Simulation summary

According to r2SCAN+rVV10, Cm InGa3N4(010) [wurtzite (11-20)] on P-4m2 AlInAs2(100) [zincblende (110)] has a work of separation of 1.50 J/m², a shortest distance across of 1.83 Å and an interface dipole of -0.31 eV.